Simulation summary

Ca₃Ni₆PdPt₂ (R3̄m) | r²SCAN | magnetisation 0.19 T | spin polarisation at Fermi level -50 %
NH4FrF2 (Pnma) | r2SCAN + spin-orbit coupling | valence spin splitting 0.00 meV | valence spin splitting coefficient α 0.00 eV Å | conduction spin splitting 0.00 meV | conduction spin splitting coefficient α 0.00 eV Å
K₂CuVSe₄ (Fddd) | r2SCAN+rVV10 | mean electron mass 2.50 m_e
EuFe4Al8 (I4/mmm) | r²SCAN | energy of formation -0.32 eV/atom
MnCr₂SnO₆ (R3) | r2SCAN+U | sizes of spin moments (with spin-orbit coupling, Mn) 4.14 μB | sizes of spin moments (with spin-orbit coupling, Cr) 2.44 μB | net spin moment (with spin-orbit coupling) 1.00 μB per formula unit
HfPdZn₂ (F4̄3m) | r²SCAN | permittivity at 633 nm (ε1) -6.4 | permittivity at 633 nm (ε2) 13
Ag5Ga3 (Immm) | r²SCAN | energy of formation 0.05 eV/atom
Zn₄ZrTiO₈ (C2/m) | r²SCAN | electrons per atom (filled shells, O 2p) 5.1 | band centre from the valence band top (filled shells, O 2p) -3.06 eV